1. CH2CCH* + O* → CH2CC* + OH* on Ir(211): optB88-vdW//rev-vdW-DF2 (remark: not checked against measurements) reaction energy relative to isolated adsorbed species, without coadsorbate interactions -0.09 eV
2. H3O⁺-assisted cleavage of the Si–N bond of Si(NH2)3-NHSiF3 (a Si3N4 model cluster) by HF in water, associative reaction path, 1 M etchant as a preformed complex, 3 added explicit waters: LC-ωPBE-D3(BJ)/SMD//B3LYP-D4 (remark: this method missed its lab check; probably overstates the barrier, as another protonated group would leave first; ωB97M-V's Si-N barriers are far below those from measured etch rates) ΔG‡(25 °C, largest rise from reactants or any earlier minimum) 86.1 kJ/mol, per-bond log10 TST rate (rate in s⁻¹) for 1 M preassociated etchant at T = 25 °C -2.3
3. HBr on Si(100)-(2×1) bearing a NH2–H pair on every dimer in the same-side (non-alternating) arrangement along the row, adsorbed without dissociation, 0.85/nm²: r2SCAN+rVV10 (remark: at best metastable, as a reacted form is lower in r2SCAN+rVV10) nearest nonbonded approach of adsorbate H to surface H 1.70 Å, largest Δr(Br–H) upon adsorption 0.024 Å
4. adsorbate-free Mo(110), Si atom (in SiH; bonded to H, and to 3 Mo of the surface) of reacted SiH2Cl2 (split into SiH2 (on Mo) and 2 × Cl (on Mo)), θ = 0.89 nm⁻²: r2SCAN ΔSCF on r2SCAN+rVV10 geometries (remark: its lab check passed, but had no case like this; other products may be lower) Si 2p3/2 binding energy (referenced to the Fermi level, calibrated to one measured line) 98.99 eV
5. OH-covered wurtzite ZnO(0001) with 5.6 bridging OH groups per nm², reaction O-H* + WF6 → O-WF5* + HF (first ligand exchange), surface supercell of 1.08 nm²: r2SCAN+rVV10 (remark: this method missed its lab check on barriers; a higher saddle may lie on the way; a more strongly bound state lies off this path; other bonds change too; the polar slab has an unscreened field) energy barrier measured from the adsorbed state 1.59 eV
6. the aqueous conversion of [Co(HPO4)(H2O)5] (octahedral, quartet, ligand bound by 1 phosphoryl O, protonated at phosphoryl O) to [Co(HPO4)(H2O)4] (square pyramidal, quartet, ligand bound by 1 phosphoryl O, protonated at phosphoryl O), balanced by liquid water; ligand, in any protonation state: phosphate: ωB97M-V/SMD//B3LYP-D4 with no outer waters (remark: not checked against measurements; a structure keeps a stray imaginary mode) standard free energy change ΔG° at 25 °C 18.2 kJ/mol
7. C54 TiSi2, titanium-vacancy-assisted migration of titanium-site niobium, path: the lowest for long-range travel: r2SCAN meta-GGA (remark: a rival form or path lies close; not checked against measurements) minimum eigenvalue of ΔP_ij = P_ij(saddle) − ⟨P_ij(ground state)⟩, averaged over orientations, P being the elastic dipole tensor (positive for expansion) 0.1 eV, middle eigenvalue of ΔP = P_saddle − ⟨P_ground state⟩, with ⟨ ⟩ the average over orientations (positive for lattice expansion) 9.8 eV, largest eigenvalue of ΔP_ij = P_ij(saddle) − ⟨P_ij(ground state)⟩ averaged over orientations (positive for lattice expansion) 16.7 eV
8. amorphous In-Ga-Zn oxide (In:Ga:Zn = 1:2:1), O atom (bonded to 1 In and 2 Ga; to 1 In and 3 Ga without the defect; 1.55 Å from the defect) at interstitial H (charge -1; as a hydroxyl; nearest metals Ga at 2.4 Å, In at 2.5 Å, Ga at 2.8 Å, Ga at 2.9 Å and In at 3.0 Å): LAK on r2SCAN geometries (remark: such values missed their lab check; a learned potential made the glass; it may ionize in a larger cell; metals trap two of the electrons, and in HSE06 such forms are almost never as stable as charge +1; includes a lasting rearrangement of the glass) ¹⁷O QCC (C_Q) -3.51 MHz
9. Ru(0001)-(2×2) with 0.25 ML of O in hcp sites, N atom (in C3H9AlN; bonded to 3 C and Al) of reacted AlH3(NMe3) (split into C3H11AlN (on O and Ru) and H (on Ru)), θ = 0.99 nm⁻²: PBEsol ΔSCF on r2SCAN+rVV10 geometries (remark: not checked against measurements; other products may be lower; the hole is probably overscreened in this small cell) core-level N 1s binding-energy shift (relative to N bonded to 3 C and Al in gaseous AlH3(NMe3), after adding the adsorbate-free surface's work function) 0.33 eV
10. the reaction Si3H8* + F* → SiH3SiH2SiH2* + HF* on Ru/Si-terminated CsCl-type RuSi(110): RPBE//rev-vdW-DF2 (remark: not checked against measurements; an adsorbate has partly split) reaction energy relative to isolated adsorbed species, without coadsorbate interactions 0.82 eV
11. MoRhP in Pnma, r2SCAN structure, axes b < a < c: r2SCAN with spin–orbit coupling a-axis ρ₀λ figure of merit in the constant-mean-free-path approximation 34.8 ×10⁻¹⁶ Ω m², ρλ along the b axis at constant λ 17.5 ×10⁻¹⁶ Ω m², resistivity–mean free path product for transport along c, constant-λ approximation 46.8 ×10⁻¹⁶ Ω m², resistivity-mean free path product ρλ in the constant-λ approximation (from the orientationally averaged conductivity) 27.9 ×10⁻¹⁶ Ω m²
12. HfO2, polar orthorhombic phase (Pca21), (111) layer biaxially strained by -1%: r2SCAN+rVV10 (remark: not checked against measurements) lattice parameter a 5.207 Å, lattice constant b 4.999 Å, unit-cell dimension along the c axis 5.027 Å